diamond cubic Si [Fd-3m], Cd on Si's site, charge +1, spin 3/2, about Td symmetry
functional: r2SCAN on HSE06 geometries
total spin population on the Cd atoms: 0.31 electrons
total spin population on the Si atoms: 2.69 electrons